First-principles data

[ωB97M-V/SMD//B3LYP-D4] the second intermediate in the aqueous cleavage of the B-O bond of B(OH)2-OPO(OH)2 (a cluster model of borophosphosilicate glass) by acid hydrolysis with H3O⁺, 3 further explicit waters, etchant at 1 mol/L, associative path; at this point: adduct: B-O Wiberg bond order (bond to the leaving group) = 0.64, IAO partial charge of the central B = 0.92 e, leaving O atom charge (IAO) = -0.87 e
[ωB97M-V/SMD//B3LYP-D4] transition state of the first step in aqueous-phase B-O cleavage of the B2O3 model compound B(OH)2-OB(OH)2 by F⁻, 3 further explicit waters, etchant at 1 mol/L, associative path; at this point: B-F forms: B-O Wiberg bond order (bond to the leaving group) = 0.84, IAO partial charge of the central B = 0.92 e, leaving O atom charge (IAO) = -0.76 e, WBI(B–F, forming) = 0.27
[ωB97M-V/SMD//B3LYP-D4] the intermediate in the aqueous cleavage of the B-O bond of [B(OH)F2-OSiH3]⁻ (a cluster model of borosilicate glass) by HF, 3 further explicit waters, etchant at 1 mol/L, dissociative path; at this point: with the bond broken and nothing in its place: B-O Wiberg bond order (bond to the leaving group) = 0.09, IAO partial charge of the central B = 1.10 e, leaving O atom charge (IAO) = -0.91 e
[ωB97M-V/SMD//B3LYP-D4] the second transition state in the aqueous cleavage of the B-O bond of B(OH)2-OSi(OH)3 (a cluster model of borosilicate glass) by HF, 3 further explicit waters, etchant at 1 mol/L, associative path; at this point: H transfer: B-O Wiberg bond order (bond to the leaving group) = 0.58, IAO partial charge of the central B = 0.96 e, leaving O atom charge (IAO) = -0.82 e
[ωB97M-V/SMD//B3LYP-D4] the intermediate in the aqueous cleavage of the B-O bond of B(OH)2-OSi(OH)3 (a cluster model of borosilicate glass) by F⁻ with NH4⁺, 3 further explicit waters, etchant at 1 mol/L, its parts already together, associative path; at this point: adduct: B-O Wiberg bond order (bond to the leaving group) = 0.80, IAO partial charge of the central B = 0.93 e, leaving O atom charge (IAO) = -0.91 e, Wiberg bond order of the new B–F bond = 0.64